Calculated properties

1. ZnCuAu in P3m1, #156: PBEsol calculated band gap 0.00 eV
2. Hg₂AgI₅ in P1, #1: r2SCAN calculated band gap 1.87 eV